When a two-dimensional (2D) nanosheet of ordered AlTe0.5Se0.5 is calculated with DFT (PBEsol), the IP is 5.62 eV. When a two-dimensional (2D) nanosheet of BiSbSe2Te (R3m) (2-layer-thick film) is calculated with PBE+D3(BJ), the IP is 5.29 eV. We ran DFT (PBEsol) on the (110) face of sodium selenide Na2Se3 (Cmc21) (slab thickness = 11.6 Å) and found that its IP is 4.75 eV. We ran HSE06@PBE on the (10-10) face of wurtzite BeO (slab thickness = 11.7 Å) and found that its IP is 8.40 eV.